Compound	Symmetry	System	Theory	Remark	Total magnetic moment per cell [μB]	Maximum atom-resolved spin moment [μB]
In5As3S3	Pm	Zn_In (next to 4 As), 1 in 15	LDA	doubtful	0.004	0.001
lanthanum osmium iodide (La6OsI10)	P-1	neutral Os_i, 34-atom cell	r2SCAN	-	2	0.140
CuInTe2	I-42d	W substituting for In, 10% W	LDA	-	1.005	0.664
AgNCO	P2_1/m	Hg_Ag, 1 in 8	rVV10	-	1	0.252
trirutile MgTa2O6	-	Ru_Ta, 1 in 8	r2SCAN+D3(BJ)-ATM	-	3	1.766
orthorhombic ZnSiN2	Pna2_1	Bi_Zn, 1 in 8	PBEsol	-	1	0.146
potassium copper nickel fluoride (K2CuNiF6)	I4/mmm	Zn_Cu, 1 in 4	PBEsol	-	5	1.452
Al8PAs5Sb2	Cm	neutral Al vacancy (site 5 of 8), 32-atom cell	r2SCAN	doubtful	0.439	0.063